DFT results

WReS2Se2 (P-6m2, #187), at a pressure of 4 GPa by PBE+D3(BJ) → spin polarisation near the Fermi level -1.56 %, maximum local spin moment 0.366 Bohr magnetons
KLaRu2O6 (P4/mmm), -1.2% uniaxial strain along [001] by PBE (remark: doubtful) → spin polarisation near the Fermi level 3.03 %, maximum local spin moment 0.126 Bohr magnetons
HfTi2VO8 (Pmmm, #47), +2% [001] uniaxial strain by PBE (remark: doubtful) → spin polarisation near the Fermi level 91.39 %
ReCuPt4Ga2 (R-3m, #166) by PBEsol → spin polarisation near the Fermi level 1.32 %
FeCo2CSn (P4/mmm, #123) by PBE → spin polarisation near the Fermi level 4.89 %, maximum local spin moment 1.274 Bohr magnetons
VMn2Al (Pm-3m, #221) by PBE (remark: doubtful: the average over energy may be far from the value at the Fermi level itself, and can even change the other way) → spin polarisation near the Fermi level -71.05 %
Sr2TiRuO6 (P4/mmm, #123) by PBE (remark: doubtful) → spin polarisation near the Fermi level 20.78 %, maximum local spin moment 0.345 Bohr magnetons
Fe3Co4Ni2Si3 (P-3m1, #164) by LDA → spin polarisation near the Fermi level -52.89 %, maximum local spin moment 2.666 Bohr magnetons
Ba3TaTi2O9 (P4/mmm) by PBEsol (remark: doubtful) → spin polarisation near the Fermi level 8.00 %
FeCo2S4 (C2/m, #12) by PBE (remark: doubtful) → spin polarisation near the Fermi level 11.48 %
BaSrRu2O6 (Imm2, #44), -1% biaxial strain parallel to (001) by LDA → spin polarisation near the Fermi level 3.96 %, maximum local spin moment 0.453 Bohr magnetons, energy difference ΔE with respect to the unstrained lattice 2.357 meV per atom, mean in-plane normal stress in the tension-positive convention -3.084 GPa
MgNd2Cu2 (P4/mbm, #127) by PBEsol → spin polarisation near the Fermi level 78.12 %, maximum local spin moment 3.157 Bohr magnetons
PrRu3C2 (P6/mmm, #191) by LAK → spin polarisation near the Fermi level 77.19 %, maximum local spin moment 1.991 Bohr magnetons
TiNbSe4 (P-4m2, #115) by PBE → spin polarisation near the Fermi level 93.49 %
MnFe3Co4 (Cm), +2.4% biaxial strain in the (001) plane, other dimensions held by PBEsol → spin polarisation near the Fermi level -36.88 %, maximum local spin moment 2.787 Bohr magnetons, mean in-plane normal stress in the tension-positive convention 10.18 GPa
MnPd (Pm-3m, #221) by optB86b-vdW (remark: not the ground state; doubtful) → spin polarisation near the Fermi level -44.46 %
MnPtSb (P-43m, #215) by LDA → spin polarisation near the Fermi level 7.20 %, maximum local spin moment 3.578 Bohr magnetons; vs measured: MnPtSb (half-Heusler, F-43m): ordered moment = 4.02 μB (for Mn, spin moment only, XMCD sum rules)
HfRuTi2O8 (P2, #3) by PBEsol (remark: doubtful: the average over energy may be far from the value at the Fermi level itself, and can even change the other way) → spin polarisation near the Fermi level -71.36 %
MoReTe4 (P-6m2, #187) by r²SCAN → spin polarisation near the Fermi level 76.44 %
NdC3O6H3 (R3m, #160) by r²SCAN → spin polarisation near the Fermi level 100 %, maximum local spin moment 2.688 Bohr magnetons
MnNi2Cu (Cmmm, #65) by LDA (remark: not the ground state; doubtful) → spin polarisation near the Fermi level 2.59 %
CaHfFe4 (P-6m2, #187), magnetic ordering: ferromagnetic by PBE (remark: doubtful) → spin polarisation near the Fermi level -25.05 %
CoAg2Al (P3m1, #156), at a pressure of 5 GPa by PBE (remark: doubtful) → spin polarisation near the Fermi level -33.00 %, maximum local spin moment 1.034 Bohr magnetons
Fe2Co3Ag3 (P4mm), +1.5% uniaxial strain along [001], other dimensions held by r2SCAN+rVV10 (remark: doubtful) → spin polarisation near the Fermi level -67.78 %
AuBe5-type HfNi5, +3% [110] uniaxial strain by SCAN (remark: doubtful) → spin polarisation near the Fermi level -48.53 %, maximum local spin moment 0.838 Bohr magnetons
MoVN2 (P4/mmm, #123) by WC (remark: doubtful) → spin polarisation near the Fermi level 13.71 %, maximum local spin moment 0.485 Bohr magnetons
HfMnGe (P-62m, #189), +1.5% [0001] uniaxial strain by PBEsol (remark: doubtful) → spin polarisation near the Fermi level -22.87 %, maximum local spin moment 2.153 Bohr magnetons
GdCr2Ge2 (I4/mmm, #139) by r²SCAN (remark: doubtful) → spin polarisation near the Fermi level -3.90 %
Sm2ZnVO6 (P4/mmm, #123) by LAK → spin polarisation near the Fermi level 86.25 %, maximum local spin moment 5.102 Bohr magnetons
Fe4CoNi3 (I4/mmm, #139) by PBEsol (remark: doubtful) → spin polarisation near the Fermi level -31.64 %
Ba2BiVO6 (P4/mmm) by PBEsol (remark: doubtful) → spin polarisation near the Fermi level 38.98 %, maximum local spin moment 0.406 Bohr magnetons
Co4B3 (C2/c, #15), at a pressure of 5 GPa by PBEsol → spin polarisation near the Fermi level -17.02 %, maximum local spin moment 0.215 Bohr magnetons